Relaxed structures from a DFT study of interstitial H at the 90° Shockley partial in Si (Fd-3m)

They can include metastable forms and reference structures, such as a clean host or a free molecule. Learned potentials proposed many of the starting structures, and made any amorphous part.

The defect in the dipole's cell (HSi576, charge -1), relaxed in r2SCAN:
577
Lattice="18.8433 -18.9121 -0.0004 21.0148 18.9121 -0.0003 0 0 15.3992" pbc="T T T"
Si 16.458 -12.992 0.038
Si 23.085 -12.991 0.041
Si 18.672 -12.204 0.033
Si 25.256 -12.155 0.035
Si 11.926 -9.862 0.025
Si 7.475 -6.661 0.045
Si 9.705 -5.792 0.042
Si 30.713 3.341 0.037
Si 30.711 5.766 0.03
Si 32.943 6.648 0.037
Si 28.494 9.851 0.026
Si 15.166 12.178 0.024
Si 21.754 12.212 0.031
Si 17.342 13.007 0.031
Si 23.97 12.998 0.042
Si 21.01 -16.152 0.093
Si 16.558 -15.352 0.077
Si 9.696 -3.374 0.063
Si 31.766 -2.865 0.081
Si 5.07 -2.749 0.101
Si 35.363 2.754 0.085
Si 8.648 2.9 0.125
Si 4.342 3.569 0.096
Si 17.247 15.359 0.078
Si 23.874 15.358 0.083
Si 19.425 16.164 0.085
Si 37.965 -0.389 0.165
Si 2.489 0.403 0.181
Si 35.711 0.4 0.206
Si 31.296 -0.575 0.345
Si 4.744 -0.392 0.252
Si 9.093 0.621 0.527
Si 11.36 0.631 1.422
Si 29.005 -0.587 1.506
Si 15.737 -0.396 1.693
Si 26.419 -3.592 1.823
Si 13.146 -3.476 1.821
Si 19.891 -3.543 1.834
Si 28.619 -2.877 1.805
Si 15.445 -2.742 1.82
Si 22.123 -2.737 1.83
Si 22.363 -0.383 1.788
Si 17.996 0.396 1.762
Si 24.602 0.411 1.757
Si 18.28 2.745 1.818
Si 24.956 2.752 1.837
Si 11.776 2.913 1.782
Si 27.261 3.485 1.84
Si 13.99 3.6 1.802
Si 20.516 3.551 1.833
Si 14.052 5.939 1.841
Si 15.291 -9.845 1.923
Si 21.944 -9.846 1.917
Si 28.52 -9.791 1.865
Si 17.522 -9.058 1.914
Si 24.138 -9.039 1.908
Si 30.735 -6.781 1.862
Si 17.555 -6.695 1.875
Si 24.156 -6.697 1.872
Si 32.909 -5.957 1.947
Si 13.082 -5.858 1.875
Si 19.786 -5.902 1.869
Si 26.358 -5.926 1.852
Si 20.628 5.91 1.868
Si 27.33 5.862 1.886
Si 29.595 6.614 1.947
Si 16.258 6.708 1.863
Si 22.861 6.7 1.879
Si 9.687 6.805 1.859
Si 16.279 9.053 1.9
Si 22.897 9.063 1.915
Si 11.904 9.815 1.865
Si 25.13 9.846 1.927
Si 18.477 9.857 1.911
Si 17.697 -16.144 2.01
Si 19.894 -15.351 2.01
Si 13.087 -13.028 1.968
Si 19.787 -12.995 1.964
Si 15.314 -12.216 1.956
Si 21.983 -12.2 1.959
Si 10.812 -9.033 1.951
Si 10.826 -6.627 1.954
Si 6.32 -5.89 1.976
Si 32.846 -3.62 2.003
Si 6.248 -3.517 2.013
Si 8.468 -2.65 2.024
Si 34.984 -2.749 2.006
Si 31.945 2.647 1.997
Si 5.441 2.769 2.031
Si 34.17 3.511 1.996
Si 7.569 3.664 2.037
Si 7.509 5.996 1.966
Si 29.609 9.021 1.95
Si 18.44 12.211 1.95
Si 25.107 12.216 1.961
Si 20.639 13.004 1.961
Si 20.537 15.36 2.003
Si 22.735 16.152 2.015
Si 1.418 -0.4 2.099
Si 34.598 -0.403 2.133
Si 39.026 0.409 2.089
Si 5.812 0.422 2.2
Si 32.286 0.297 2.268
Si 8.091 -0.311 2.385
Si 12.372 -0.304 3.418
Si 27.979 0.311 3.46
Si 25.702 -0.39 3.642
Si 14.664 0.407 3.594
Si 29.636 -3.743 3.737
Si 25.409 -2.739 3.738
Si 12.024 -2.647 3.738
Si 19.06 -0.399 3.701
Si 21.307 0.411 3.717
Si 14.994 2.751 3.72
Si 17.216 3.541 3.746
Si 10.774 3.763 3.733
Si 18.636 -9.844 3.844
Si 25.225 -9.822 3.837
Si 14.165 -9.054 3.844
Si 20.85 -9.05 3.837
Si 27.421 -9.046 3.794
Si 14.194 -6.672 3.805
Si 20.879 -6.691 3.799
Si 27.42 -6.727 3.778
Si 29.639 -6.046 3.775
Si 16.448 -5.905 3.795
Si 23.092 -5.887 3.792
Si 16.546 -3.541 3.752
Si 23.191 -3.531 3.758
Si 18.805 -2.752 3.756
Si 28.378 2.648 3.754
Si 21.599 2.761 3.758
Si 23.861 3.551 3.766
Si 17.322 5.898 3.783
Si 23.966 5.912 3.802
Si 10.78 6.068 3.772
Si 12.998 6.746 3.772
Si 19.537 6.701 3.796
Si 26.221 6.677 3.815
Si 13.001 9.066 3.791
Si 19.57 9.059 3.832
Si 26.253 9.056 3.85
Si 15.195 9.847 3.826
Si 21.786 9.851 3.844
Si 21.012 -16.152 3.942
Si 16.552 -15.353 3.925
Si 16.454 -12.993 3.887
Si 23.085 -12.991 3.89
Si 18.669 -12.205 3.883
Si 25.256 -12.156 3.885
Si 11.927 -9.858 3.875
Si 7.476 -6.662 3.895
Si 9.705 -5.792 3.891
Si 9.696 -3.375 3.913
Si 31.763 -2.874 3.948
Si 35.353 2.753 3.932
Si 30.719 3.365 3.896
Si 4.343 3.569 3.945
Si 30.713 5.782 3.885
Si 32.945 6.654 3.888
Si 28.495 9.85 3.875
Si 15.162 12.184 3.866
Si 21.755 12.211 3.88
Si 17.339 13.008 3.878
Si 23.971 12.997 3.891
Si 17.239 15.361 3.924
Si 23.875 15.357 3.931
Si 19.418 16.163 3.932
Si 5.071 -2.75 3.95
Si 37.937 -0.392 4.009
Si 2.493 0.403 4.027
Si 35.67 0.396 4.048
Si 8.648 2.9 3.974
Si 4.748 -0.393 4.1
Si 31.294 -0.595 4.303
Si 9.093 0.621 4.376
Si 29.046 -0.607 5.294
Si 11.359 0.631 5.272
Si 15.734 -0.395 5.547
Si 28.646 -2.893 5.645
Si 22.395 -0.384 5.631
Si 17.993 0.397 5.618
Si 24.653 0.406 5.591
Si 11.775 2.914 5.632
Si 28.52 -9.791 5.716
Si 30.735 -6.778 5.71
Si 17.557 -6.693 5.725
Si 24.163 -6.69 5.721
Si 13.082 -5.857 5.726
Si 19.788 -5.901 5.72
Si 26.368 -5.918 5.7
Si 26.43 -3.579 5.666
Si 13.146 -3.475 5.672
Si 19.895 -3.541 5.685
Si 15.445 -2.742 5.671
Si 22.129 -2.735 5.681
Si 18.279 2.746 5.67
Si 24.964 2.751 5.684
Si 27.268 3.479 5.688
Si 13.989 3.601 5.652
Si 20.516 3.552 5.686
Si 14.051 5.939 5.692
Si 20.627 5.911 5.719
Si 27.334 5.859 5.734
Si 16.257 6.709 5.711
Si 22.861 6.701 5.731
Si 9.687 6.804 5.71
Si 16.279 9.053 5.746
Si 11.903 9.817 5.715
Si 13.09 -13.023 5.818
Si 19.788 -12.994 5.813
Si 15.317 -12.213 5.807
Si 21.985 -12.197 5.808
Si 15.293 -9.842 5.773
Si 21.947 -9.843 5.766
Si 17.524 -9.056 5.764
Si 10.813 -9.031 5.801
Si 24.142 -9.034 5.758
Si 10.826 -6.625 5.804
Si 32.914 -5.971 5.8
Si 6.32 -5.89 5.825
Si 34.178 3.517 5.848
Si 7.509 5.996 5.816
Si 29.596 6.621 5.801
Si 29.609 9.026 5.802
Si 22.897 9.064 5.765
Si 25.13 9.846 5.778
Si 18.476 9.857 5.759
Si 18.44 12.212 5.796
Si 25.107 12.217 5.811
Si 20.64 13.004 5.808
Si 20.538 15.36 5.849
Si 17.698 -16.143 5.856
Si 19.894 -15.349 5.857
Si 32.852 -3.638 5.859
Si 6.248 -3.517 5.862
Si 34.987 -2.757 5.861
Si 8.468 -2.65 5.873
Si 1.419 -0.399 5.938
Si 39.025 0.409 5.922
Si 31.955 2.651 5.855
Si 5.442 2.769 5.88
Si 7.569 3.664 5.887
Si 22.736 16.152 5.861
Si 34.618 -0.409 6.007
Si 5.815 0.423 6.048
Si 8.092 -0.311 6.234
Si 32.328 0.308 6.176
Si 12.368 -0.304 7.268
Si 28.065 0.303 7.324
Si 14.659 0.408 7.444
Si 19.076 -0.398 7.548
Si 25.76 -0.392 7.479
Si 27.423 -9.039 7.644
Si 20.885 -6.687 7.649
Si 27.426 -6.719 7.63
Si 29.645 -6.038 7.627
Si 16.45 -5.903 7.645
Si 23.1 -5.882 7.642
Si 29.65 -3.732 7.597
Si 16.548 -3.539 7.602
Si 23.205 -3.525 7.607
Si 18.809 -2.75 7.605
Si 25.429 -2.735 7.588
Si 12.022 -2.647 7.588
Si 21.331 0.409 7.562
Si 28.399 2.652 7.602
Si 14.993 2.752 7.569
Si 21.605 2.761 7.607
Si 17.214 3.544 7.596
Si 23.868 3.547 7.616
Si 10.773 3.762 7.583
Si 17.32 5.901 7.633
Si 10.779 6.068 7.623
Si 12.997 6.747 7.622
Si 19.535 6.702 7.646
Si 13 9.068 7.642
Si 16.46 -12.989 7.737
Si 23.086 -12.989 7.74
Si 18.674 -12.201 7.732
Si 25.257 -12.153 7.734
Si 11.929 -9.854 7.725
Si 18.64 -9.841 7.693
Si 25.227 -9.818 7.688
Si 14.168 -9.051 7.694
Si 20.854 -9.046 7.686
Si 7.475 -6.66 7.745
Si 14.196 -6.67 7.655
Si 9.705 -5.791 7.741
Si 30.719 5.789 7.737
Si 23.969 5.91 7.651
Si 26.225 6.673 7.664
Si 32.95 6.66 7.74
Si 19.569 9.06 7.68
Si 26.254 9.054 7.699
Si 15.199 9.839 7.676
Si 21.785 9.852 7.693
Si 28.494 9.853 7.727
Si 15.17 12.171 7.717
Si 21.754 12.212 7.729
Si 17.344 13.004 7.727
Si 23.97 12.998 7.74
Si 21.012 -16.151 7.789
Si 16.56 -15.348 7.774
Si 9.695 -3.374 7.763
Si 31.785 -2.881 7.805
Si 5.071 -2.75 7.798
Si 35.365 2.758 7.782
Si 8.648 2.9 7.825
Si 30.734 3.373 7.753
Si 4.344 3.57 7.794
Si 17.249 15.355 7.774
Si 23.875 15.358 7.779
Si 19.426 16.162 7.78
Si 4.749 -0.392 7.945
Si 37.967 -0.391 7.852
Si 2.495 0.404 7.868
Si 35.715 0.404 7.895
Si 31.357 -0.6 8.199
Si 9.091 0.621 8.227
Si 11.357 0.631 9.123
Si 29.11 -0.596 9.196
Si 15.735 -0.395 9.392
Si 24.699 0.4 9.44
Si 26.445 -3.567 9.523
Si 13.146 -3.475 9.521
Si 19.901 -3.538 9.533
Si 28.664 -2.879 9.507
Si 15.444 -2.741 9.519
Si 22.139 -2.732 9.529
Si 22.426 -0.383 9.476
Si 17.994 0.398 9.46
Si 18.28 2.747 9.517
Si 24.977 2.748 9.533
Si 11.774 2.913 9.482
Si 27.281 3.474 9.54
Si 13.988 3.601 9.502
Si 20.516 3.552 9.533
Si 14.051 5.94 9.542
Si 15.296 -9.838 9.623
Si 21.951 -9.839 9.616
Si 28.521 -9.788 9.567
Si 17.527 -9.053 9.613
Si 24.146 -9.029 9.608
Si 30.737 -6.772 9.565
Si 17.56 -6.69 9.574
Si 24.17 -6.684 9.572
Si 32.923 -5.981 9.648
Si 13.083 -5.856 9.575
Si 19.793 -5.897 9.569
Si 26.375 -5.907 9.552
Si 20.627 5.911 9.567
Si 27.34 5.856 9.584
Si 16.257 6.709 9.563
Si 22.862 6.701 9.579
Si 9.687 6.806 9.56
Si 16.28 9.053 9.599
Si 22.896 9.064 9.614
Si 11.903 9.823 9.566
Si 25.129 9.846 9.627
Si 18.477 9.856 9.61
Si 18.443 12.209 9.647
Si 17.703 -16.14 9.706
Si 19.899 -15.346 9.707
Si 13.098 -13.018 9.669
Si 19.792 -12.99 9.663
Si 15.323 -12.209 9.657
Si 21.988 -12.194 9.658
Si 10.814 -9.03 9.652
Si 10.826 -6.625 9.655
Si 6.319 -5.889 9.675
Si 32.872 -3.654 9.709
Si 6.247 -3.516 9.713
Si 35.002 -2.757 9.707
Si 8.467 -2.65 9.724
Si 31.973 2.654 9.708
Si 5.441 2.77 9.73
Si 34.19 3.524 9.698
Si 7.568 3.665 9.737
Si 7.509 5.997 9.666
Si 29.599 6.623 9.653
Si 29.61 9.027 9.652
Si 25.106 12.217 9.661
Si 20.641 13.003 9.658
Si 20.541 15.359 9.698
Si 22.739 16.152 9.71
Si 1.433 -0.398 9.785
Si 34.674 -0.404 9.842
Si 39.05 0.414 9.766
Si 5.81 0.422 9.899
Si 32.409 0.323 10.035
Si 8.088 -0.311 10.085
Si 12.37 -0.304 11.118
Si 28.107 0.306 11.234
Si 14.661 0.407 11.292
Si 16.548 -3.539 11.45
Si 25.432 -2.725 11.442
Si 12.022 -2.647 11.438
Si 19.074 -0.398 11.388
Si 25.781 -0.381 11.357
Si 21.328 0.408 11.395
Si 14.994 2.751 11.419
Si 17.215 3.543 11.445
Si 10.773 3.763 11.433
Si 18.642 -9.839 11.543
Si 25.229 -9.816 11.538
Si 14.169 -9.05 11.543
Si 20.856 -9.044 11.536
Si 27.425 -9.035 11.494
Si 14.197 -6.669 11.504
Si 20.887 -6.685 11.498
Si 27.429 -6.713 11.481
Si 29.646 -6.024 11.48
Si 16.45 -5.902 11.493
Si 23.101 -5.878 11.492
Si 29.669 -3.715 11.459
Si 23.209 -3.521 11.457
Si 18.809 -2.75 11.451
Si 28.407 2.657 11.462
Si 21.605 2.76 11.452
Si 23.868 3.545 11.46
Si 17.321 5.9 11.483
Si 23.969 5.908 11.498
Si 10.779 6.068 11.472
Si 12.997 6.748 11.471
Si 19.536 6.702 11.496
Si 26.225 6.671 11.512
Si 13 9.069 11.491
Si 19.569 9.06 11.532
Si 26.254 9.053 11.547
Si 15.199 9.841 11.53
Si 21.785 9.852 11.543
Si 21.012 -16.15 11.641
Si 16.564 -15.346 11.625
Si 16.463 -12.987 11.587
Si 23.087 -12.988 11.59
Si 18.677 -12.199 11.582
Si 25.258 -12.151 11.584
Si 11.931 -9.854 11.575
Si 7.474 -6.66 11.595
Si 9.704 -5.791 11.592
Si 9.695 -3.374 11.613
Si 31.811 -2.868 11.639
Si 5.07 -2.749 11.65
Si 35.372 2.76 11.633
Si 30.743 3.371 11.603
Si 4.344 3.571 11.644
Si 30.724 5.786 11.586
Si 32.953 6.66 11.59
Si 28.494 9.852 11.577
Si 15.17 12.174 11.573
Si 21.754 12.212 11.58
Si 17.346 13.001 11.577
Si 23.97 12.998 11.591
Si 17.254 15.351 11.623
Si 23.874 15.358 11.631
Si 19.431 16.162 11.629
Si 37.997 -0.388 11.694
Si 2.491 0.404 11.726
Si 35.764 0.412 11.727
Si 8.647 2.9 11.674
Si 4.745 -0.392 11.8
Si 31.396 -0.583 11.98
Si 9.09 0.621 12.077
Si 11.358 0.631 12.972
Si 29.096 -0.582 13.16
Si 15.738 -0.395 13.24
Si 22.393 -0.382 13.319
Si 17.998 0.396 13.306
Si 24.65 0.403 13.28
Si 11.775 2.913 13.332
Si 28.521 -9.789 13.416
Si 30.736 -6.772 13.413
Si 17.558 -6.691 13.423
Si 24.167 -6.684 13.422
Si 13.083 -5.857 13.425
Si 19.789 -5.899 13.418
Si 26.371 -5.906 13.403
Si 26.441 -3.565 13.374
Si 13.146 -3.475 13.371
Si 19.896 -3.54 13.38
Si 28.658 -2.878 13.369
Si 15.445 -2.742 13.368
Si 22.13 -2.733 13.376
Si 18.281 2.746 13.366
Si 24.966 2.747 13.382
Si 27.268 3.476 13.389
Si 13.989 3.6 13.351
Si 20.518 3.551 13.38
Si 14.052 5.939 13.391
Si 20.628 5.91 13.416
Si 27.335 5.856 13.433
Si 16.257 6.708 13.413
Si 22.862 6.7 13.427
Si 9.687 6.806 13.409
Si 11.904 9.822 13.415
Si 13.099 -13.02 13.518
Si 19.79 -12.992 13.514
Si 15.323 -12.209 13.506
Si 21.987 -12.195 13.509
Si 15.296 -9.839 13.472
Si 21.949 -9.84 13.466
Si 17.526 -9.054 13.463
Si 10.813 -9.032 13.501
Si 24.145 -9.029 13.458
Si 10.826 -6.626 13.504
Si 32.919 -5.969 13.502
Si 6.319 -5.889 13.525
Si 31.984 2.637 13.547
Si 34.189 3.523 13.549
Si 7.509 5.997 13.515
Si 29.596 6.618 13.499
Si 29.609 9.024 13.501
Si 16.28 9.053 13.451
Si 22.897 9.063 13.464
Si 25.129 9.846 13.476
Si 18.477 9.857 13.461
Si 18.441 12.211 13.501
Si 25.106 12.217 13.511
Si 20.64 13.005 13.51
Si 17.701 -16.142 13.558
Si 19.897 -15.348 13.558
Si 32.865 -3.639 13.56
Si 6.247 -3.516 13.563
Si 35.003 -2.761 13.554
Si 8.467 -2.65 13.574
Si 1.424 -0.398 13.645
Si 39.035 0.411 13.633
Si 5.441 2.77 13.581
Si 7.568 3.664 13.587
Si 20.539 15.361 13.552
Si 22.737 16.152 13.563
Si 34.723 -0.405 13.659
Si 32.496 0.315 13.82
Si 5.809 0.422 13.751
Si 8.088 -0.311 13.935
H 30.204 -0.359 14.432
Si 12.372 -0.304 14.967
Si 27.885 0.301 15.07
Si 14.664 0.407 15.141
Si 19.068 -0.399 15.241
Si 25.647 -0.396 15.223
Si 27.42 -9.043 15.343
Si 20.878 -6.692 15.348
Si 27.42 -6.723 15.33
Si 29.638 -6.043 15.332
Si 16.448 -5.905 15.343
Si 23.09 -5.889 15.342
Si 29.64 -3.739 15.313
Si 16.547 -3.541 15.3
Si 23.189 -3.535 15.307
Si 18.807 -2.751 15.302
Si 25.405 -2.745 15.294
Si 12.024 -2.647 15.287
Si 21.318 0.41 15.25
Si 28.359 2.633 15.314
Si 14.995 2.751 15.268
Si 21.601 2.76 15.304
Si 17.217 3.541 15.294
Si 23.863 3.547 15.311
Si 10.773 3.763 15.282
Si 17.322 5.899 15.333
Si 23.967 5.91 15.349
Si 10.78 6.068 15.321
Si 12.998 6.747 15.32
Si 19.537 6.701 15.345
Si 13.001 9.067 15.34
Si 18.637 -9.844 15.393
Si 25.225 -9.821 15.387
Si 14.165 -9.055 15.393
Si 20.85 -9.05 15.386
Si 14.194 -6.673 15.354
Si 26.223 6.674 15.361
Si 19.57 9.06 15.382
Si 26.253 9.054 15.397
Si 15.198 9.844 15.38
Si 21.785 9.852 15.393
